Calculated properties

At the rev-vdW-DF2//r2SCAN+rVV10 level, the reaction Ru(EtCp)2 → C14H17Ru* + H* (by C-H scission; Ru(EtCp)2 = bis(ethylcyclopentadienyl)ruthenium) at a full inhibitor layer of isopropanol (bound by iPrOH → C3H7O* + ½ H2; 3.8 per nm²), less one molecule per cell, on clean (0001) surface of ruthenium (1.57 nm² cell) (remark: not checked against measurements; the inhibitors move aside, over an unknown barrier) shows a reaction energy to the adsorbed products, relative to the separated reactants of 0.29 eV.
According to rev-vdW-DF2, the reaction Mo(CO)2* → Mo(CO)* + CO* on Mo(110) (remark: this method puts whole depositions too far uphill) has a ΔrE for separately adsorbed species of 0.50 eV.
At the ωB97M-V//r2SCAN+rVV10 level, the reaction Ru(chd)(CO)3 → Ru(chd)(CO)2* + CO (Ru(chd)(CO)3 = tricarbonyl(1,3-cyclohexadiene)ruthenium) on amorphous SiO2 with 4.1 OH per nm² (1.45 nm² cell) (remark: not checked against measurements; one patch of a glass that a learned potential made; the slab has a lower form) shows a reaction energy to the adsorbed products, relative to the separated reactants of 0.42 eV, a reaction energy between isolated reactants and isolated products of 0.55 eV and an energy of desorption of the volatile product of 0.12 eV.
At the RPBE//rev-vdW-DF2 level, cyclo[C(CCHO)CCHCHCH]* + * → cyclo[C(CCO)CCHCHCH]* + H* over Rh(211) (remark: not checked against measurements) shows a ΔrE for separately adsorbed species of -0.17 eV.